At the r2SCAN with HSE06 band edges level, a substitutional Cr impurity at the In site in monoclinic Al7InN8 (Cm) (atomically ordered alloy) (remark: a further charge may be stable; this method missed its lab check) shows a lowest stable net charge of -1 e.
According to ωB97M-V//ωB97X-D3(BJ), the unimolecular decomposition of the free ScI cation to I + Sc⁺ (remark: not checked against measurements; includes a large, rough spin-orbit shift) has a 0 K dissociation energy of 3.01 eV.
According to HSE06, gadolinium-doped tetragonal ZrO2 (space group P42/nmc) with Gd on 18.8% of its cation sites and compensating vacancies on 4.69% of its O sites (cell and ions relaxed to zero stress, single Zr26Gd6O61 SQS cell) (remark: the same calculation in r2SCAN+rVV10 missed its lab check; the tetragonal cell is distorted, and is tetragonal only on average; nearer to cubic than to tetragonal) has an orientationally averaged static dielectric constant, clamped cell of 33.4, a minimum principal value of the static relative permittivity tensor at fixed strain of 29.6, an intermediate principal static dielectric constant at constant strain of 33.5 and a maximum principal value of the clamped static dielectric tensor (constant strain) of 37.3.
According to RPBE on r2SCAN geometries, lithium impurity atoms dissolved in tetragonal copper dialuminide (I4/mcm) (element-rich limits at μi = μi(pure element) or where a vacancy formation energy reaches zero, other compounds neglected) (remark: the same calculation in r2SCAN missed its lab check; this route is in doubt) has an equilibrium activation energy for diffusion by the Al vacancy mechanism, relative to its most stable site (Cu-rich limit) of 1.52 eV and an equilibrium activation energy for diffusion by the Al vacancy mechanism, relative to its most stable site (Al-rich limit) of 1.75 eV.
According to optB88-vdW//PBE0-D3(BJ), the gas-phase reaction CH3CHCCCH2 → CH3CCCCH + H2 (remark: not checked against measurements) has a ΔH_rxn at 298 K of 132.9 kJ mol⁻¹.
At the HSE06 on r2SCAN+rVV10 geometries level, vanadium-doped 2H-MoS2 (P63/mmc) at a doping concentration of 2.3×10²¹ cm⁻³ (12.5% of Mo sites) (bulk layered material, ordered neutral dopants, lattice constants fixed at pristine r2SCAN+rVV10 values, SOC neglected) (remark: not checked against measurements) shows an energy of the conduction valley at K relative to the band edge (undoped host) of 0.002 eV and a change on doping in the energy of the conduction valley at K relative to the band edge of -0.080 eV.
According to ωB97M-V/SMD//B3LYP-D4 with no outer waters, the aqueous conversion of [Fe(C2H3N3)2(H2O)4]³⁺ (octahedral, sextet, ligand bound by 2 ring N, protonated at ring N ×2) to [Fe(C2H3N3)(C2H4N3)(OH)(H2O)3]³⁺ (octahedral, sextet, ligand bound by 2 ring N, protonated at ring N ×3) (balanced by liquid water; ligand, in any protonation state: 1,2,4-triazole) (remark: not checked against measurements) has a ΔG°(25 °C) of -6.2 kJ mol⁻¹.
At the r2SCAN+rVV10 level, rocksalt-structured GaN with 8.33% of its cation sites taken by Ca and 8.33% by Zr (cell and ions relaxed to zero stress, single Ga40Ca4Zr4N48 SQS cell) (remark: this method missed its lab check) shows an energy referenced to the wurtzite polymorph of 599.1 meV per formula unit.